First-principles data

free-standing cubic (P4̄3m) HfO₂(111) slab with 4 cation layers, bare, held to its symmetry; r2SCAN+rVV10 (remark: the same calculation in HSE06 missed its lab check; keeps its phase only while its symmetry is held; the k-mesh can miss a band edge); ionisation potential from the bulk valence band maximum at the higher-vacuum-level face: 7.73 eV; depth of the bulk valence band maximum below the lower of the two surface vacuum levels: 7.68 eV
freestanding (1̄11)-oriented monoclinic Hf₀.₅Zr₀.₅O₂ (P21/c) thin film with a thickness of 5 cation layers, Hf and Zr in alternate planes, with 3 HCl taken up on each face per 44 Å² cell; r2SCAN+rVV10 (remark: the same calculation in HSE06 missed its lab check; sensitive to the arrangement of H; the k-mesh can miss a band edge); mean bulk-based ionization potential (IP) of the top and bottom surfaces: 8.74 eV